At the hybrid DFT (HSE06) level, Na5Co3F12 in P-62m shows a computed band gap E_g of 0.00 eV.